h-boron nitride, Pt_B center, each chemical potential set to the energy per atom of the pure element
functional: r2SCAN+rVV10 with HSE06 band edges
remark: not converged with the cell's size; not checked against measurements
ΔH_f (E_F = E_VBM + E_g/2): 9.13 eV
equilibrium charge state for a mid-gap Fermi level: 0.00 e

(2×2)-O/Ru(0001) (0.25 ML, hcp hollow), surface Ru atom (bonded to 9 Ru, and to S of the adsorbate; 1.2 Å below the adsorbate-free surface's top heavy atom; one of 2 alike) beside the adsorbed product of the step H2S → SH* + H* (H2S dissociates at a bond to H), adsorbed at an areal density of 0.99/nm²
functional: r2SCAN ΔSCF on r2SCAN+rVV10 geometries
remark: the product may have lower forms
Ru 3d5/2 binding energy (referenced to the Fermi level, calibrated to one measured line): 279.68 eV
ΔBE(Ru 3d5/2) vs. the substrate peak: -0.32 eV
ΔBE_initial(Ru 3d5/2) vs. substrate peak: -0.29 eV
final-state component of the Ru 3d5/2 CLS (referenced to the substrate line): -0.03 eV

peroxo defect of charge +2 arising from hole self-trapping in noncrystalline In-Zn oxide (In:Zn molar ratio 1:3), on atoms within a few Å of an O site at the top of the valence band, originally bonded to Zn at 1.96 Å, Zn at 2.03 Å, In at 2.17 Å, In at 2.18 Å
functional: HISS
remark: a learned potential made the glass; not checked against measurements, and a related check on crystals missed; one site in one model
(0/+2) thermodynamic transition level below the conduction band edge: 1.74 eV
(0/+2) thermodynamic transition level above the valence band edge: 1.22 eV

a-InGaZnO (In:Ga:Zn = 1:1:4), O atom (bonded to 1 In, 1 Ga and 1 Zn at 1.81 to 2.11 Å), pristine, quenched model 1
functional: r2SCAN meta-GGA
remark: such values missed their lab check; a learned potential made the glass
oxygen-17 quadrupolar coupling C_Q: 3.84 MHz
EFG tensor asymmetry: 0.83

gaseous AlMe(tBu), name: (tert-butyl)(methyl)aluminium
functional: CCSD(T)//ωB97X-D3(BJ)
remark: not checked against measurements
IP_vert: 6.74 eV
vertical electron affinity (VEA): 0.82 eV
electron affinity E(optimized neutral) − E(optimized anion): 1.13 eV
negative-ion vertical detachment energy: 1.34 eV

amorphous InGaZnO4, O atom (bonded to 1 In, 1 Ga and 2 Zn; 3.40 Å from the defect) at an O vacancy (charge +2; the missing O was bonded to 3 In; nearest metals In at 2.1 Å, In at 2.2 Å, In at 2.2 Å, Zn at 3.0 Å and In at 3.2 Å)
functional: r2SCAN meta-GGA
remark: such values missed their lab check; a learned potential made the glass
oxygen-17 quadrupolar coupling C_Q: 2.39 MHz
EFG tensor asymmetry: 0.43

cubic yttrium sesquioxide, N_i center
functional: r2SCAN with HSE06 band edges
remark: a lower state may be missing; a further charge may be stable
highest stable charge state: 3 e

RuAl (ruthenium monoaluminide) [Pm-3m, #221], [1-10] step on the (110) surface, single-height step on vicinal (2 2 -1) with 6.0 Å wide terraces, no reconstruction, PBEsol lowest-energy edge at midpoint chemical potentials, minimum coordination number 7 at Al, 0.5 extra Al atoms per repeat unit with respect to the bulk and terraces, at the Ru site with coordination number 11 within 3.09 Å
functional: DFT (PBEsol)
atomic shift from the bulk-truncated position perpendicular to the vicinal plane (positive toward the vacuum): 0.05 Å
average bond length change relative to bulk: 0.1 %
centre of gravity of the occupied d states referenced to the Fermi energy: -1.96 eV